DFT results

Task: estimate the PBEsol on r²SCAN+rVV10 geometries result for a free-standing (111) film of 5 cation layers cut from polar orthorhombic (Pca21) Hf0.5Zr0.5O2 (polar axis c, Hf and Zr in alternate planes, with 1 × (O replaced by 2 Cl) on each face per 45 Å² cell) (remark: not checked against measurements; includes the effect of the field from its faces' net charge; it may have no barrier to the lower form; only metastable).
Answer: surface excess energy per unit area, averaged over the top and bottom surfaces and referenced to the crystal and free HCl and H2O at 0 K 0.759 J m⁻², energy with respect to the bulk monoclinic (P21/c) phase and isolated HCl and H2O molecules at 0 K 270.3 meV per cation and surface reaction energy for HCl on the bare film, per O swapped for 2 Cl with H2O eliminated (negative if downhill) -1.674 eV

Q: What does r²SCAN+rVV10 give for a free-standing (101) film of 8 cation layers cut from polar orthorhombic (Pca21) HfO2 (polar axis c, with 2 × (O replaced by 2 F) on each face per 36 Å² cell) (remark: not checked against measurements; includes the effect of the field from its faces' net charge; it may have no barrier to the lower form; only metastable)?
A: The surface excess energy per unit area, averaged over the top and bottom surfaces and referenced to the crystal and free HF and H2O at 0 K is -0.065 J m⁻², the energy with respect to the bulk monoclinic (P21/c) phase and isolated HF and H2O molecules at 0 K is 26.4 meV per cation, the surface reaction energy for HF on the bare film, per O swapped for 2 F with H2O eliminated (negative if downhill) is -2.765 eV and the E_rel with respect to the lowest minimum located for this film is 67 meV per cation.

Task: estimate the LDA on r²SCAN+rVV10 geometries result for a freestanding ZrO2 membrane with (001) faces and 6 cation layers, derived from the polar oIII polymorph (Pca2_1) (polar c axis, 1 O replaced by 2 Cl apiece on each surface per 27 Å² cell, faces labeled by the as-cut polarization) (remark: not checked against measurements; the film left that phase as it relaxed, and what it became depends on the search).
Answer: surface excess energy per unit area, averaged over the top and bottom surfaces and referenced to the crystal and free HCl and H2O at 0 K 0.871 J m⁻², energy with respect to the bulk monoclinic (P21/c) phase and isolated HCl and H2O molecules at 0 K 281.8 meV per cation and ΔE_vac (P+ surface minus P− surface) -0.01 eV